Calculated properties

crystal & symmetry & system & functional & remark & result \\
\hline
Hf6C5 & R-3m, no. 166 & neutral hafnium monovacancy (V_{Hf}) (site 2 of 3), 33-atom cell & hybrid DFT (HSE06) & - & DOS near EF (about ±0.4 eV) 0.260 states/eV per atom \\
NbIr & P4/mmm, no. 123 & substitutional aluminum impurity at the niobium site (Al_{Nb}), 25% Al & DFT (LDA) & - & DOS near EF (about ±0.4 eV) 0.681 states/eV per atom \\
ZrS & P4/nmm & Li substituting for Zr, 6.25% Li & HSE12s & - & DOS near EF (about ±0.4 eV) 0.432 states/eV per atom \\
ordered Ta0.5Nb0.5W0.5Mo0.5 & Cmm2, no. 35 & substitutional zirconium impurity at the tantalum site (Zr_{Ta}), 1 in 9 & SCAN+rVV10 & doubtful & DOS near EF (about ±0.4 eV) 0.706 states/eV per atom \\
LaNi3GaB & P-31m & neutral La vacancy (next to 6 B, 2 La and 12 Ni), 36-atom cell & HISS & - & DOS near EF (about ±0.4 eV) 0.304 states/eV per atom \\
ZrSnSe4 & - & substitutional gallium impurity at the tin site (Ga_{Sn}) in a sheet, 16.7% Ga & MVS & - & DOS near EF (about ±0.4 eV) 0.323 states/eV per atom \\
Y2ZnAl & Fm-3m & neutral Y vacancy, 32-atom cell & DFT (r2SCAN) & - & DOS near EF (about ±0.4 eV) 0.618 states/eV per atom \\
Mg2ScCu & P4mm & Zn substituting for Mg (4-fold site), 5% Zn & DFT-PBEsol & - & DOS near EF (about ±0.4 eV) 0.654 states/eV per atom \\
Ba6Mg5Ag & Cmmm, no. 65 & - & N12 & - & DOS near EF (about ±0.4 eV) 0.970 states/eV per atom \\
La6GeBi2Te3 & C2/m, no. 12 & neutral bismuth self-interstitial (Bi_{i}), 36-atom cell & HISS & - & DOS near EF (about ±0.4 eV) 0.293 states/eV per atom \\
HgMoNi2 & P4/mmm, no. 123 & - & SG4 & - & DOS near EF (about ±0.4 eV) 0.757 states/eV per atom \\
La8AsTe4S3 & R-3m, no. 166 & - & DFT-PBEsol & - & DOS near EF (about ±0.4 eV) 0.490 states/eV per atom \\
Ti3TaIn2C2 & P3m1, no. 156 & substitutional niobium impurity at the tantalum site (Nb_{Ta}), 1 in 4 & vdW-DF2 & - & DOS near EF (about ±0.4 eV) 0.402 states/eV per atom \\
PtCu6Zn & P4/mmm, no. 123 & neutral platinum monovacancy (V_{Pt}), 32-atom cell & DFT (r2SCAN) & - & DOS near EF (about ±0.4 eV) 0.310 states/eV per atom \\
HfTa2WC4 & R3m, no. 160 & substitutional zirconium impurity at the tantalum site (Zr_{Ta}) (site 3 of 4), 6.25% Zr & AM05 & doubtful: the cells may differ in a second way, such as a distortion that only some of them made, so their differences needn't come from the stated change & DOS near EF (about ±0.4 eV) 0.281 states/eV per atom \\
Zr3Au2In & P4/mmm, no. 123 & - & HSE12s & - & DOS near EF (about ±0.4 eV) 0.760 states/eV per atom \\
CV2 & P-3m1, no. 164 & substitutional bismuth impurity at the vanadium site (Bi_{V}), 5.56% Bi & r2SCAN+SOC & - & DOS near EF (about ±0.4 eV) 0.513 states/eV per atom \\
Au3In & Pmmn, no. 59 & - & HSE03 & - & DOS near EF (about ±0.4 eV) 0.285 states/eV per atom \\
LaPd5P & P4/mmm & Se substituting for P, 1 in 4 & hybrid DFT (HSE06) & - & DOS near EF (about ±0.4 eV) 0.306 states/eV per atom \\
indium antimonide & Cmcm, no. 63 & - & DFT-PBEsol & - & DOS near EF (about ±0.4 eV) 0.379 states/eV per atom \\
LaRhPd2Al4 & R-3m, no. 166 & - & HSEsol & - & DOS near EF (about ±0.4 eV) 0.387 states/eV per atom \\
ZrRuAu2 & P4/mmm, no. 123 & neutral gold on the zirconium site (Au_{Zr}), 32-atom cell & MVS & doubtful & DOS near EF (about ±0.4 eV) 0.398 states/eV per atom \\
ZrTiZnGa & I-4m2 & - & DFT (r2SCAN) & - & DOS near EF (about ±0.4 eV) 0.718 states/eV per atom \\
Ta4Nb2TiC7 & Cm & - & r2SCAN-L & - & DOS near EF (about ±0.4 eV) 0.352 states/eV per atom \\
CaCo2Si2N & I4/mmm, no. 139 & substitutional phosphorus impurity at the nitrogen site (P_{N}), 1 in 5 & DFT (r2SCAN) & - & DOS near EF (about ±0.4 eV) 0.401 states/eV per atom \\
Hf4AuGeC2 & Amm2 & - & DFT-PBEsol & - & DOS near EF (about ±0.4 eV) 0.439 states/eV per atom \\
Pd2Te3 & R-3m, no. 166 & neutral tellurium on the palladium site (Te_{Pd}), 35-atom cell & DFT (r2SCAN) & - & DOS near EF (about ±0.4 eV) 0.512 states/eV per atom \\
ScMnRh2 & P4/mmm, no. 123 & substitutional platinum impurity at the rhodium site (Pt_{Rh}), 1 in 16 & DFT (r2SCAN) & - & DOS near EF (about ±0.4 eV) 0.401 states/eV per atom; spin polarization around the Fermi energy 28.01 %; total spin magnetic moment of the cell 35.84 μB; maximum atom-resolved spin moment 4.052 μB \\
Sc6MnAs2 & P-62m, no. 189 & neutral hydrogen interstitial (H_{i}), 27-atom cell & HISS & - & DOS near EF (about ±0.4 eV) 0.586 states/eV per atom \\
ZrRhAl5 & P4/mmm, no. 123 & neutral rhodium monovacancy (V_{Rh}), 28-atom cell & r2SCAN+SOC & - & DOS near EF (about ±0.4 eV) 0.311 states/eV per atom \\
Ba3AlO5 & I4/mcm, no. 140 & substitutional lead impurity at the aluminum site (Pb_{Al}), 1 in 8 & DFT (r2SCAN) & - & DOS near EF (about ±0.4 eV) 0.765 states/eV per atom \\
IrSn2 & Fm-3m, no. 225 & substitutional titanium impurity at the tin site (Ti_{Sn}), 1 in 16 & TPSS & - & DOS near EF (about ±0.4 eV) 0.435 states/eV per atom \\